Simulation summary

amorphous-phase W72N18O10, formed by rapid cooling of the melt
functional: LDA on PBEsol geometries
remark: a learned potential made the glass
D(EF): 0.54 states/(eV atom)

Si2 Ti1 (space group Fddd), Ru randomly substituted for Ti, Ti-site fraction 9%, overall site fraction 2.9/100
functional: r2SCAN on PBEsol geometries
electronic density of states at the Fermi energy, N(EF): 0.30 states/(eV atom)

TaC (space group Fm-3m), randomly placed Mo atoms on Ta sites, 12.0 per 100 lattice sites, or 24% of the Ta sites
functional: LDA on PBEsol geometries
electronic density of states at the Fermi energy, N(EF): 0.31 states/(eV atom)

N1 Ta2 (space group P-3m1), free-standing [2-1-10] nanowire (d = 1.08 nm), 21-atom Ta14N7 repeat unit
functional: DFT (r2SCAN)
remark: magnetic here, unlike the bulk, perhaps spuriously
electronic density of states at the Fermi energy, N(EF): 0.315 states/(eV atom)